## Li₂AuTl in F4̄3m
WC results
DOS near E_F (about ±0.2 eV): 0.302 states/eV per atom
avg. Fermi velocity v_F: 10.38 10⁵ m/s

## Pb₃Mo₂O₇ in I4/mmm
MACE-MPA-0 (machine-learned potential) results
min. optical phonon freq. at Γ (imag. as negative): -81.92 cm⁻¹

## BaSrZr2O6 in P4/mmm, +1.6% uniaxial strain along [001]
rigid-ion Morse (force field) results
E_strained − E_unstrained: 3.930 meV atom⁻¹
uniaxial stress (+ tensile, − compressive): 5.238 GPa

## zinc-blende CdS in F-43m, -1.5% biaxial strain in the (111) plane
LDA results
harmonic mean of the directional hole effective masses: 0.237 m_0
experimental value: unstrained CdS (wurtzite, P63mc): hole mass = 0.8 m_e

## CuInSSe in Pmm2, -0.75% uniaxial strain along [100]
GGA-PBEsol results
E_strained − E_unstrained: 0.309 meV atom⁻¹
uniaxial stress (+ tensile, − compressive): -0.484 GPa

## ordered GaTe₀.₂₅Se₀.₅S₀.₂₅ in Cm, biaxially strained by -1.2% in the (001) plane
rev-vdW-DF2 results
electron effective mass m*: 0.17 m_0

## K₃TaBi₂O₉ in P4/mmm
PET-OMat-S (machine-learned potential) results
C44: 60.39 GPa
VRH Poisson's ratio: 0.187
isotropic aggregate V_P: 5.680 km s⁻¹
isotropic aggregate V_S: 3.525 km s⁻¹
Debye temperature derived from elastic moduli: 471.7 K

## SbFeO₃ in R3m
r2SCAN+rVV10 results
total magnetic moment per atom: 0.00 μ_B/atom

## antifluorite Li₂S in Fm3̄m
GW (G0W0@PBE) results
theoretical band gap: 5.09 eV

## Ru₂Ni in P3̄m1
GGA-PBEsol results
C13: 141.4 GPa
C33: 546.3 GPa
C44: 119.6 GPa
Drude plasma energy ħω_p averaged over directions: 7.454 eV
basal-plane Drude plasma energy ħω_p: 8.044 eV
c-axis unscreened plasma energy: 6.106 eV

## Be₂Ti₃FeC in Fd3̄m
GGA-PBE results
atomic volume: 11.7 Å³ per atom

## ordered In₀.₅Sc₀.₅N in P3m1
GGA-PBEsol results
ΔH_f: -0.96 eV per atom